{"compound": "orthorhombic Pb₃HfNb₂O₉", "space_group": "Cmmm", "method": "PBE", "remark": "doubtful: it includes the strain energy of another functional's geometry", "enthalpy of formation [eV/atom]": -2.14}
{"compound": "trigonal Mg₅ZnO₆", "space_group": "P3̄m1", "method": "r2SCAN+D3(BJ)", "remark": "doubtful: it includes the strain energy of another functional's geometry", "enthalpy of formation [eV/atom]": -2.85}
{"compound": "rhombohedral AlBNAs", "space_group": "R3m", "method": "PBEsol", "enthalpy of formation [eV/atom]": -0.61}
{"compound": "Cd2NF", "space_group": "P-3m1", "method": "r2SCAN", "enthalpy of formation [eV/atom]": -0.54}
{"compound": "NaBaSnBiO6", "space_group": "F-43m", "method": "MACE-MPA-0 (machine-learned potential)", "enthalpy of formation [eV/atom]": -1.74}
{"compound": "rhombohedral MgGa₂Sb₂", "space_group": "R3̄m", "method": "LDA", "enthalpy of formation [eV/atom]": -0.13}
{"compound": "AlTaO4", "space_group": "Pc", "method": "PBE", "remark": "doubtful: it includes the strain energy of another functional's geometry", "enthalpy of formation [eV/atom]": -2.86}
{"compound": "monoclinic In₆GaAlAs₈", "space_group": "Pm", "method": "PET-OMAD-S (machine-learned potential)", "enthalpy of formation [eV/atom]": -0.22}
{"compound": "trigonal In₄TeSeS₂", "space_group": "P3m1", "method": "LDA", "enthalpy of formation [eV/atom]": -0.51}
{"compound": "rhombohedral CoNi₄Si₁₀", "space_group": "R3̄m", "method": "LDA", "enthalpy of formation [eV/atom]": -0.51}
{"compound": "half-Heusler AuMnSb", "method": "PBEsol", "remark": "not the ground state; doubtful: it includes the strain energy of another functional's geometry", "enthalpy of formation [eV/atom]": 0.13}
{"compound": "Pb3Ti2SnO9", "space_group": "Cm", "method": "PBE", "enthalpy of formation [eV/atom]": -2.02}
{"compound": "Hf3ZrO8", "space_group": "Cmmm", "method": "MACE-MPA-0 (machine-learned potential)", "enthalpy of formation [eV/atom]": -3.61}
{"compound": "InGa2N3", "space_group": "P3m1", "method": "PBE", "remark": "doubtful: it includes the strain energy of another functional's geometry", "enthalpy of formation [eV/atom]": -0.18}
{"compound": "rhombohedral Pb₅C₄Ge", "space_group": "R3m", "method": "rev-vdW-DF2", "enthalpy of formation [eV/atom]": 1.29}
{"compound": "orthorhombic VGeSi", "space_group": "F222", "method": "LDA", "remark": "doubtful: it includes the strain energy of another functional's geometry", "enthalpy of formation [eV/atom]": -0.35}